Calculated properties

NbW<sub>3</sub>Mo<sub>2</sub> (Amm2), +2.25% [010] uniaxial strain, lateral dimensions fixed; rSCAN (remark: doubtful: the k-mesh, or the interpolation on it, may be too coarse); density of states within about 0.2 eV of the Fermi energy 0.422 states/eV per atom
MoGeSi (I4mm); LDA; density of states within about 0.2 eV of the Fermi energy 0.151 states/eV per atom; average Fermi velocity 4.233 10⁵ m/s
CSi3 (R3m); LDA; density of states within about 0.2 eV of the Fermi energy 0.186 states/eV per atom; average Fermi velocity 7.254 10⁵ m/s
HfTaTi<sub>2</sub>Si<sub>4</sub> (Pmm2); PBE; density of states within about 0.2 eV of the Fermi energy 0.576 states/eV per atom
GaPb<sub>3</sub> (P6<sub>3</sub>/mmc), (0001) biaxial strain, ε = +1%; PBE; density of states within about 0.2 eV of the Fermi energy 0.574 states/eV per atom; average of the two in-plane principal stresses (tension taken as positive) 0.718 GPa
NaPbAs (P4/nmm); PBE+D3(BJ); density of states within about 0.2 eV of the Fermi energy 0.311 states/eV per atom
TaSi<sub>2</sub>C<sub>3</sub> (Imm2); rev-vdW-DF2; density of states within about 0.2 eV of the Fermi energy 0.217 states/eV per atom
MoP (P-6m2), +3.6% biaxial strain in the (0001) plane, other dimensions held; r2SCAN; density of states within about 0.2 eV of the Fermi energy 0.466 states/eV per atom; average Fermi velocity 5.374 10⁵ m/s; E<sub>strain</sub> 51.42 meV atom⁻¹; average of the two in-plane principal stresses (tension taken as positive) 14.87 GPa